Q: What does r2SCAN give for the 119Sn Mössbauer spectrum of Y2Pt3CuSn4 (No. 115)?
A: The average isomer shift relative to CaSnO3 or SnO2 is 1.51 mm/s.

Q: What does r²SCAN+rVV10 give for CuCr2O7·2H2O (P21/c)?
A: The ΔE_f is -1.38 eV per atom.

Task: estimate the r²SCAN shifted to the HSE06 gap result for Bi2CmO4Br (P4/mmm).
Answer: refractive index extrapolated to infinite wavelength 2.26, high-frequency dielectric constant 5.13, real part of the complex refractive index at 589 nm 2.35, Δn(λ → ∞) 0.100, Δn(589 nm) 0.105 and direct absorption edge (α = 1 μm⁻¹) 3.58 eV

Q: What does r2SCAN give for CeNiPN (No. 129)?
A: The ΔE_f is -1.30 eV per atom.

Q: What does r2SCAN give for RbCr2PaO8 (No. 12)?
A: The average chromium spin moment with its induced spin polarisation included is 1 Bohr magnetons.

Task: estimate the r²SCAN+U result for Ba3Sn2VO9 (No. 12).
Answer: average vanadium spin moment with its induced spin polarisation included 1 Bohr magnetons

Task: estimate the HSE06 result for plutonium(III) iodide (No. 63).
Answer: computed electronic band gap 1.99 eV

Q: What does r2SCAN give for LaGeSi (No. 74)?
A: The Ge quadrupolar coupling constant C_Q (absolute value) is 50.8 MHz, the Ge NQR frequency ν_NQR (highest line) is 8.15 MHz, the electric field gradient (EFG) V_zz at silicon nuclei is -3.12 ×10²¹ V/m² and the η_Q(Si) is 0.40.